We ran r²SCAN on Ag$_{2}$HgGeF$_{8}$ (space group P2/m, No. 10) and found that its b-axis hole effective mass is 8.6 m_e and its effective mass of holes in the [101] direction is 10 m_e.